Computed values

DFT (r2SCAN) predicts that InSn5 [P-1] has a σ_abs/V for a small spherical nanoparticle in water at λ = 400–700 nm of 4.3 μm²/μm³ and a σ_abs/V for a small spherical nanoparticle in water at λ = 700–1350 nm of 2.0 μm²/μm³.
DFT (r2SCAN) gives Fe3Co3Ni2 [Immm, orthorhombic] a σ_abs/V for a small spherical nanoparticle in water at λ = 400–700 nm of 13 μm²/μm³ and a σ_abs/V for a small spherical nanoparticle in water at λ = 700–1350 nm of 5.0 μm²/μm³.
r²SCAN+rVV10 predicts that tin(II) phenylphosphonate (C6H5O3PSn) [Cc, monoclinic] has a number of 5s electrons per tin atom in filled states of 1.7, a Sn 5s-band center vs. VBM (occupied states) of -3.00 eV, a number of 5p electrons per tin atom in filled states of 1.1, a Sn 5p-band center vs. VBM (occupied states) of -2.82 eV, a number of 1s electrons per hydrogen atom in filled states of 0.7 and a H 1s-band center vs. VBM (occupied states) of -5.45 eV.
DFT (r2SCAN) gives HfNi2P2 [P-3m1] a principal EFG component Vzz at the Hf site of -3.24 ×10²¹ V/m², an EFG asymmetry (Hf) of 0.00, a Hf quadrupolar coupling constant CQ (absolute value) of 264 MHz, a highest zero-field quadrupole resonance frequency of the Hf nuclei of 56.5 MHz, a principal EFG component Vzz at the Ni site of 3.33 ×10²¹ V/m² and an EFG asymmetry (Ni) of 0.00.